Q: What does GGA-PBEsol give for a Fe1 Nb4 P1(101) slab (P4/mcc) (treated as non-magnetic)?
A: The E_surf is 2.50 J m⁻².

Task: estimate the r²SCAN result for Al1 Ga1 Mg14 (P-6m2).
Answer: shear modulus G 20 GPa and Young's modulus E 51.7 GPa

Q: What does r²SCAN give for Tm5Ir19P12 (P-62m) (remark: 4f moments left out)?
A: The magnetization M is 0.00 Bohr magnetons per atom.

Q: What does G0W0@r²SCAN give for C14H7O3N2Cl2F (P-1)?
A: The theoretical direct–fundamental quasiparticle gap difference (G₀W₀, electron–hole interaction neglected) is 0.00 eV.